First-principles data

orthorhombic In₂ClI in Amm2, #38, under biaxial strain of +3.6% in the (001) plane; DFT-LDA; average volume per atom: 31.4 Å³/atom